First-principles data

We ran ωB97M-V/SMD//B3LYP-D4 with no outer waters on the aqueous species Ag(C2H3N3)2⁺ (linear, singlet, ligand bound by 2 ring N, protonated at ring N ×2; ligand, in any protonation state: 1,2,4-triazole) and found that its Wiberg bond order from Ag to the ligand's ring N is 0.28.